According to PW91, LaLuAl2O6 (R32) has an electron band mass of 1.78 m₀.